{"formula": "zincblende indium arsenide", "lab value": "bulk modulus = 59.2 GPa (4-coordinated)", "xc": "DFT (PBE)", "compression modulus [GPa]": 49}
{"formula": "trigonal SnSi5C6", "sg": "P3m1, no. 156", "xc": "GFN1-xTB (tight binding)", "compression modulus [GPa]": 200}
{"formula": "rhombohedral Cu3VSeS3", "sg": "R3m, no. 160", "xc": "PET-OMat-S (machine-learned potential)", "compression modulus [GPa]": 42}
{"formula": "Zn6MoWN8", "sg": "Pm", "xc": "SevenNet-l3i5 (machine-learned potential)", "compression modulus [GPa]": 126}
{"formula": "monoclinic NaLiAl2Si4O12", "sg": "C2, no. 5", "xc": "SevenNet-0 (machine-learned potential)", "compression modulus [GPa]": 120}
{"formula": "monoclinic NiCu4", "sg": "C2/m, no. 12", "xc": "PET-OMat-S (machine-learned potential)", "compression modulus [GPa]": 156}
{"formula": "monoclinic In4AlN5", "sg": "C2/m, no. 12", "xc": "DFT (PBEsol)", "compression modulus [GPa]": 192}
{"formula": "monoclinic Y2GeSiO7", "sg": "Cm, no. 8", "xc": "MACE-MPA-0+D3(BJ) (machine-learned potential)", "compression modulus [GPa]": 128}
{"formula": "tetragonal AgInI2", "sg": "I4/mcm, no. 140", "xc": "DFT (PBEsol)", "compression modulus [GPa]": 24}
{"formula": "cubic Na7LiSe4", "sg": "P-43m, no. 215", "xc": "r2SCAN+D3(BJ)", "compression modulus [GPa]": 29}
{"formula": "WSn3S8", "sg": "R-3m", "xc": "DFT (PBE)", "compression modulus [GPa]": 34}
{"formula": "ScInN2", "sg": "P4/mmm", "xc": "DFT (PBE)", "compression modulus [GPa]": 179}
{"formula": "cubic Cs3KCl4", "sg": "Im-3m, no. 229", "xc": "DFT-LDA", "compression modulus [GPa]": 26}
{"formula": "tetragonal HfZrCrN3", "sg": "I4mm, no. 107", "xc": "PET-OMat-S (machine-learned potential)", "compression modulus [GPa]": 232}
{"formula": "monoclinic In4Al2As5N", "sg": "Cm, no. 8", "xc": "PET-MAD-S 1.6 (machine-learned potential)", "compression modulus [GPa]": 66}
{"formula": "orthorhombic GeSnSi2O8", "sg": "Pmmm, no. 47", "xc": "rigid-ion Morse (force field)", "compression modulus [GPa]": 278}